Calculated properties

A (101̄)-oriented surface of MoNb₁₅O₄₀F (space group #5) (O termination above Nb (out of NbO), O, O (out of NbO), Nb (out of NbO), O, O (out of NbO), O, Nb (out of NbO), O, O (out of NbO), O and Nb) was studied in r²SCAN, where its calculated surface bandgap E_g equals 1.57 eV.

A (100)-oriented surface of SnPbTe₂ (space group #123) (a half layer of SnTe termination above PbTe) was studied in r2SCAN+rVV10, where its calculated surface bandgap E_g equals 0.13 eV.

Within r²SCAN, the (100) surface of Mg(BF4)F (space group C2/c) (ending in F over MgBF3) is found to have a calculated surface bandgap E_g of 8.36 eV.

A (001)-oriented surface of BiGaPd₂Zr₂ (space group #122) (a half layer of Pd termination above Zr) was studied in r²SCAN, where its calculated surface bandgap E_g equals 0.00 eV.

Within r2SCAN+U, a (100)-oriented surface of MnCuSbO₆ (space group #102) (3 O termination above CuMnSb, pattern: 2 of 2 that end so) is found to have a calculated surface bandgap E_g of 0.61 eV.

Within r2SCAN+rVV10, a (100)-oriented surface of SiAs₄Se₈ (space group #216) (As₂Se₄ termination above Si) is found to have a calculated surface bandgap E_g of 0.57 eV.

A (010)-oriented surface of orthorhombic W₃In₂O₁₂ (4 O termination above W and 2 W) was studied in r²SCAN, where its calculated surface bandgap E_g equals 2.51 eV.

Within r2SCAN+rVV10, a (100)-oriented surface of CdC₁₂N₂H₁₀Br₂ (space group #2) (Br termination above H) is found to have a calculated surface bandgap E_g of 2.22 eV.

Within r2SCAN+rVV10, the (100) surface of C8H16FeN4Na2O4S2 (space group P21/c) (ending in half a plane of Na over 2 H) is found to have a calculated surface bandgap E_g of 3.20 eV.

Within r2SCAN+U, a (101̄0)-oriented surface of TiMn₂O₆ (space group #162) (a half layer of MnO₂ termination above a half layer of MnO₂ and TiO₂) is found to have a calculated surface bandgap E_g of 1.10 eV.

Within r²SCAN, a (010)-oriented surface of Ta₂K₃AsS₁₁ (space group #9) (S termination above 2 K) is found to have a calculated surface bandgap E_g of 2.13 eV.

A (010)-oriented surface of CaBa₃Sb₂O₉ (space group #15) (Ba₂O₂ (out of Ba₂Sb₂O₂) termination above 2 O, 2 Sb (out of Ba₂Sb₂O₂) and 4 O) was studied in r²SCAN, where its calculated surface bandgap E_g equals 3.19 eV.

Within r2SCAN+U, a (010)-oriented surface of MnFeO₄B (space group #62) (a half layer of MnFeO₄B termination above MnFeO₄B) is found to have a calculated surface bandgap E_g of 0.30 eV.

A (100)-oriented surface of MnBaF₄ (space group #36) (MnBaF4 termination above MnBaF4) was studied in r2SCAN+U, where its calculated surface bandgap E_g equals 3.84 eV.

The (11-20) surface of HgCdO2 (space group R-3m) (ending in HgCdO2 over HgCdO2) was studied in r²SCAN, where its calculated surface bandgap E_g equals 0.91 eV.

A (001)-oriented surface of ScNiSr₃O₆ (space group #15) (a half layer of Ni termination above O) was studied in r2SCAN+U, where its calculated surface bandgap E_g equals 0.68 eV.